r2SCAN run on Ti9Sn2Si2C6 (R-3m) finished: cell volume per atom = 13 Å³/atom